{"formula": "YAg(SeO4)2", "sg": "R-3", "xc": "r2SCAN", "remark": "has imaginary modes", "ε_inf": 3.22, "index of refraction (n)": 1.79, "birefringence δ": 0.011, "R (below E_g)": 0.081, "α_e [Å³ per formula unit]": 17.0, "frequency of the highest polar LO mode [cm^-1]": 970}
{"formula": "AgNiGaF6", "sg": "P-31c", "case": "600 K", "xc": "r²SCAN+U", "phonon thermal conductivity in the a direction inside one 100 nm grain [W m-1 K-1]": 1.4, "b-axis lattice thermal conductivity of a single 100 nm grain [W m-1 K-1]": 1.4, "lattice contribution to the thermal conductivity along c within one grain of size 100 nm [W m-1 K-1]": 0.62}